Calculated properties

BH2 adsorbed on Ir(211) with an B precoverage of 3.7 nm⁻², A = 1.09 nm² by rev-vdW-DF2 (remark: an adsorbed state may be short-lived) → shortest boron-boron bond from adsorbate to surface 1.72 Å, shortest B-Ir distance (adsorbate B, surface Ir) 2.15 Å, shortest H-B distance (adsorbate H, surface B) 1.29 Å, longest B–H bond in the adsorbed species 1.45 Å